Simulation summary

When TaPbSe2 in P-6m2 (at 3 GPa) is calculated with PBE, the mean density of states in a window of roughly ±0.2 eV centred on E_F is 0.418 states/eV per atom and the ⟨v_F⟩ is 4.936 10⁵ m/s.
We ran vdW-DF-cx on HfW2N3 in P-3m1 (with the lattice vectors of HfTi2N3) and found that its mean density of states in a window of roughly ±0.2 eV centred on E_F is 0.407 states/eV per atom.
When Mg3O2S in P-3m1 is calculated with revTPSS, the ΔH_f is -2.17 eV/atom.
We ran r2SCAN on ZrGe2S2O4 in P1 and found that its atomic volume is 17.5 A^3/atom.